First-principles data

| crystal | space group | functional | volume per atom [Å³/atom] |
|---|---|---|---|
| Ag3Ga7 | C2/m | r²SCAN | 17.5 |
| Pt$_5$Zn | Cmmm | r²SCAN | 14.9 |
| Mg$_3$In$_2$S$_6$ | P3m1 | r2SCAN+rVV10 | 23.0 |
| MgAl$_4$VO$_8$ | R3m | r2SCAN+U | 9.6 |
| Zr$_4$SbAs$_2$P | P$\bar{6}$m2 | r²SCAN | 21.0 |
| La$_2$Pd$_2$SnP | P$\bar{6}$m2 | r²SCAN | 23.8 |
| PdCuAl$_2$ | P4/mmm | r²SCAN | 13.6 |
| AgGe$_2$AsSe$_6$ | C2/c | r2SCAN+rVV10 | 25.1 |
| Cs2TlIrF6 | Fm-3m | r²SCAN | 20.0 |
| Ba$_3$Lu$_2$IrO$_9$ | P$\bar{3}$m1 | r²SCAN | 14.9 |
| C$_{13}$H$_{17}$NO$_4$ | P$\bar{1}$ | r2SCAN+rVV10 | 8.7 |
| TlNpSnBr$_6$ | P$\bar{3}$1c | r2SCAN+rVV10 | 37.5 |
| Sc$_2$VCo$_3$ | P6$_3$/mmc | r²SCAN | 13.8 |
| Tl$_4$CaBr$_6$ | R$\bar{3}$c | r2SCAN+rVV10 | 33.6 |
| Cs$_2$PaUO$_6$ | Fm$\bar{3}$m | r²SCAN | 17.1 |
| CuPSe$_3$ | P4$_2$/mnm | r²SCAN | 24.6 |
| ZrW$_2$Fe$_9$ | R$\bar{3}$m | r²SCAN | 13.2 |
| Pd4AgZn5 | P4/mmm | r²SCAN | 14.3 |
| Ag$_2$PbMgCl$_6$ | R3 | r2SCAN+rVV10 | 24.5 |
| YNiCu2 | R3m | r²SCAN | 16.3 |
| CaIr$_4$In$_2$Sn$_4$ | I$\bar{4}$2m | r²SCAN | 21.5 |
| Y2Zn6In | P-3m1 | r²SCAN | 18.6 |
| Ba$_4$BiSe$_2$ | I4$_1$/amd | r2SCAN+rVV10 | 41.7 |
| Ca$_5$Si$_2$As$_2$ | Cmce | r2SCAN+rVV10 | 25.6 |